First-principles data

r2SCAN + spin-orbit coupling predicts that Cs1 O8 Te3 Y1 (#148) has a spin splitting of the valence band of 0.00 meV, a coefficient α of the SOC-induced valence-band spin splitting of 0.00 eV Å, a CB spin splitting of 0.00 meV and a conduction band spin splitting parameter αc of 0.00 eV Å.
r2SCAN + spin-orbit coupling predicts that In1 O3 Sc1 (#62) has a spin splitting of the valence band of 0.00 meV, a coefficient α of the SOC-induced valence-band spin splitting of 0.00 eV Å, a CB spin splitting of 0.00 meV and a conduction band spin splitting parameter αc of 0.00 eV Å.
r2SCAN + spin-orbit coupling predicts that Ge1 La2 N4 Sr1 (#63) has a spin splitting of the valence band of 0.00 meV, a coefficient α of the SOC-induced valence-band spin splitting of 0.00 eV Å, a CB spin splitting of 0.00 meV and a conduction band spin splitting parameter αc of 0.00 eV Å.
r2SCAN + spin-orbit coupling gives F6 Hg1 Sn1 (#148) a spin splitting of the valence band of 0.00 meV, a coefficient α of the SOC-induced valence-band spin splitting of 0.00 eV Å, a CB spin splitting of 0.00 meV and a conduction band spin splitting parameter αc of 0.00 eV Å.
r2SCAN + spin-orbit coupling gives C7H5N5O3 (#62) a spin splitting of the valence band of 0.00 meV, a coefficient α of the SOC-induced valence-band spin splitting of 0.00 eV Å, a CB spin splitting of 0.00 meV and a conduction band spin splitting parameter αc of 0.00 eV Å.
r2SCAN + spin-orbit coupling gives Ac1 F8 Sb1 (#11) a spin splitting of the valence band of 0.00 meV, a coefficient α of the SOC-induced valence-band spin splitting of 0.00 eV Å, a CB spin splitting of 0.00 meV and a conduction band spin splitting parameter αc of 0.00 eV Å.
r2SCAN + spin-orbit coupling predicts that F1 H4 Li5 (#166) has a spin splitting of the valence band of 0.00 meV, a coefficient α of the SOC-induced valence-band spin splitting of 0.00 eV Å, a CB spin splitting of 0.00 meV and a conduction band spin splitting parameter αc of 0.00 eV Å.
r2SCAN + spin-orbit coupling gives β-SnB4O7 a spin splitting of the valence band of 0.00 meV and a CB spin splitting of 0.00 meV.
r2SCAN + spin-orbit coupling gives BaCl2·H2O (#62) a spin splitting of the valence band of 0.00 meV, a coefficient α of the SOC-induced valence-band spin splitting of 0.00 eV Å, a CB spin splitting of 0.00 meV and a conduction band spin splitting parameter αc of 0.00 eV Å.
r2SCAN + spin-orbit coupling gives Bi2 O5 Rb2 (#1) a spin splitting of the valence band of 9 meV, a CB spin splitting of 35 meV and a conduction band spin splitting parameter αc of 0.25 eV Å.
r2SCAN + spin-orbit coupling gives As6 Ca10 O24 S1 (#147) a spin splitting of the valence band of 0.00 meV, a coefficient α of the SOC-induced valence-band spin splitting of 0.00 eV Å, a CB spin splitting of 0.00 meV and a conduction band spin splitting parameter αc of 0.00 eV Å.
r2SCAN + spin-orbit coupling gives B3 H12 K1 N2 (#63) a spin splitting of the valence band of 0.00 meV, a coefficient α of the SOC-induced valence-band spin splitting of 0.00 eV Å, a CB spin splitting of 0.00 meV and a conduction band spin splitting parameter αc of 0.00 eV Å.
r2SCAN + spin-orbit coupling predicts that Ca1 Se2 (#15) has a spin splitting of the valence band of 0.00 meV, a coefficient α of the SOC-induced valence-band spin splitting of 0.00 eV Å, a CB spin splitting of 0.00 meV and a conduction band spin splitting parameter αc of 0.00 eV Å.
r2SCAN + spin-orbit coupling gives B5 Ca1 Na1 O9 (#14) a spin splitting of the valence band of 0.00 meV, a coefficient α of the SOC-induced valence-band spin splitting of 0.00 eV Å, a CB spin splitting of 0.00 meV and a conduction band spin splitting parameter αc of 0.00 eV Å.
r2SCAN + spin-orbit coupling gives CeHfGe2O8 (I-4m2) a spin splitting of the valence band of 0.00 meV and a CB spin splitting of 11 meV.
r2SCAN + spin-orbit coupling gives Li1 O4 P1 Rb2 (#36) a spin splitting of the valence band of 0.00 meV and a CB spin splitting of 0.00 meV.
r2SCAN + spin-orbit coupling predicts that Ca1 O11 Ta4 (#182) has a spin splitting of the valence band of 2 meV, a coefficient α of the SOC-induced valence-band spin splitting of 0.07 eV Å and a CB spin splitting of 94 meV.
r2SCAN + spin-orbit coupling predicts that C10H14N8O5 (Pmmn) has a spin splitting of the valence band of 0.00 meV, a coefficient α of the SOC-induced valence-band spin splitting of 0.00 eV Å, a CB spin splitting of 0.00 meV and a conduction band spin splitting parameter αc of 0.00 eV Å.
r2SCAN + spin-orbit coupling predicts that F4 H2 O3 Te2 (#43) has a spin splitting of the valence band of 1 meV, a CB spin splitting of 16 meV and a conduction band spin splitting parameter αc of 0.10 eV Å.
r2SCAN + spin-orbit coupling predicts that Ba5Hf4S13 (I4/mmm) has a spin splitting of the valence band of 0.00 meV, a coefficient α of the SOC-induced valence-band spin splitting of 0.00 eV Å, a CB spin splitting of 0.00 meV and a conduction band spin splitting parameter αc of 0.00 eV Å.
r2SCAN + spin-orbit coupling gives Ba4RhSbO8 (Cmmm) a spin splitting of the valence band of 0.00 meV, a coefficient α of the SOC-induced valence-band spin splitting of 0.00 eV Å, a CB spin splitting of 0.00 meV and a conduction band spin splitting parameter αc of 0.00 eV Å.
r2SCAN + spin-orbit coupling gives ordered In1.5Al0.5F3 (#71) a spin splitting of the valence band of 0.00 meV, a coefficient α of the SOC-induced valence-band spin splitting of 0.00 eV Å, a CB spin splitting of 0.00 meV and a conduction band spin splitting parameter αc of 0.00 eV Å.
r2SCAN + spin-orbit coupling gives C8H24AsGaSi2 (#2) a spin splitting of the valence band of 0.00 meV, a coefficient α of the SOC-induced valence-band spin splitting of 0.00 eV Å, a CB spin splitting of 0.00 meV and a conduction band spin splitting parameter αc of 0.00 eV Å.
r2SCAN + spin-orbit coupling gives B2 Ba1 H6 (#160) a spin splitting of the valence band of 0.00 meV and a CB spin splitting of 65 meV.
r2SCAN + spin-orbit coupling predicts that C2 Li1 Lu1 N4 (#60) has a spin splitting of the valence band of 0.00 meV, a coefficient α of the SOC-induced valence-band spin splitting of 0.00 eV Å, a CB spin splitting of 0.00 meV and a conduction band spin splitting parameter αc of 0.00 eV Å.
r2SCAN + spin-orbit coupling gives La2 Pb1 S4 (#122) a spin splitting of the valence band of 6 meV and a CB spin splitting of 11 meV.
r2SCAN + spin-orbit coupling gives Ba1 Be1 H4 (#137) a spin splitting of the valence band of 0.00 meV, a coefficient α of the SOC-induced valence-band spin splitting of 0.00 eV Å, a CB spin splitting of 0.00 meV and a conduction band spin splitting parameter αc of 0.00 eV Å.
r2SCAN + spin-orbit coupling predicts that Cd1 Cl5 Cs1 Rb2 (#140) has a spin splitting of the valence band of 0.00 meV, a coefficient α of the SOC-induced valence-band spin splitting of 0.00 eV Å, a CB spin splitting of 0.00 meV and a conduction band spin splitting parameter αc of 0.00 eV Å.
r2SCAN + spin-orbit coupling gives C16H13BrOS (#9) a spin splitting of the valence band of 0.00 meV and a CB spin splitting of 0.00 meV.
r2SCAN + spin-orbit coupling gives As1 Au1 Ge1 (#5) a spin splitting of the valence band of 39 meV and a CB spin splitting of 79 meV.
r2SCAN + spin-orbit coupling gives Bi1 Cu1 Hf1 S4 (#74) a spin splitting of the valence band of 0.00 meV, a coefficient α of the SOC-induced valence-band spin splitting of 0.00 eV Å, a CB spin splitting of 0.00 meV and a conduction band spin splitting parameter αc of 0.00 eV Å.
r2SCAN + spin-orbit coupling predicts that ordered Mg0.25Zn0.75WO4 (#3) has a spin splitting of the valence band of 0.00 meV and a CB spin splitting of 0.00 meV.